## 4H-silicon carbide, carbon-site oxygen adjacent to silicon-site titanium, 4H polytype, charge +1, spin 1/2, on the hexagonal site of C and the quasi-cubic site of Si, about Cs symmetry, nucleus: Si with 4 C at 1.83 to 1.91 Å, 3.11 Å from the atom with the most spin, mean of 2 alike
r²SCAN on HSE06 geometries results
remark: the isotropic part lacks core polarization
A$_{iso}$(²⁹Si): -28.9 MHz
²⁹Si anisotropic HFCC A$_{aniso}$ (A∥ = A$_{iso}$ + 2A_aniso): -1.27 MHz

## diamond cubic silicon in Fd$\bar{3}$m, substitutional gold atom adjacent to a substitutional germanium atom, charge +1, spin 1, about Cs symmetry, nucleus: Si with 4 Si at 2.35 to 2.36 Å, 5.94 Å from the atom with the most spin, mean of 4 alike
r²SCAN on HSE06 geometries results
remark: the ground state is unsure; the isotropic part lacks core polarization
A$_{iso}$(²⁹Si): -10.4 MHz
²⁹Si anisotropic HFCC A$_{aniso}$ (A∥ = A$_{iso}$ + 2A_aniso): -2.30 MHz